Simulation summary

Task: estimate the r²SCAN on HSE06 geometries result for a pair made of Nb incorporated on the Sn sublattice and Zn incorporated on the Sn sublattice in rutile SnO2 (charge 0, spin 1/2, about Cs symmetry, nucleus: Sn with 6 O at 2.01 to 2.14 Å, 2.14 Å from the atom with the most spin) (remark: the isotropic part lacks core polarization).
Answer: Fermi contact term of the ¹¹⁹Sn hyperfine interaction 150 MHz and axial component b of the tin-119 hyperfine tensor (A∥ = A_iso + 2b) 5.30 MHz

Q: What does RPBE//r²SCAN+rVV10 give for the reaction 1/2 O2(g) → O(surface) on pristine CoSi2(111) slab with Si-Co-Si trilayer termination after O adsorption at 8.2 per nm² (1.10 nm² cell) (remark: not checked against measurements; a rebuilt layer, which a real surface needn't reach)?
A: The cumulative average reaction energy up to this coverage, starting from zero is -3.22 eV and the incremental reaction energy, averaged from 3.6 per nm² up to this coverage is -3.31 eV.

Q: What does r²SCAN+rVV10 give for a single Pt adatom on W(110) under 1.5% of biaxial compression?
A: The shortest interatomic distance to W at the top of the lowest hopping barrier is 2.47 angstrom, the height above the topmost atom of the clean surface at the saddle point of the lowest-barrier hop is 2.03 angstrom, the Bader charge at the saddle point for the most favorable hop is -0.74 e and the absolute Hirshfeld spin moment of the adatom at the saddle point of the easiest hop is 0.00 Bohr magnetons.

Q: What does HSE06-D3(BJ) on r²SCAN+rVV10 geometries give for a bilayer of MoSiGeN4 (N-Si-N-Mo-N-Ge-N from the bottom) on WSi2N4 in AbBcBbA AbBcBbA stacking (sites lettered from the bottom, anions in capitals, strained to a common lattice) (remark: not checked against measurements)?
A: The electrostatic potential difference (vacuum above minus vacuum below) is -583.5 mV.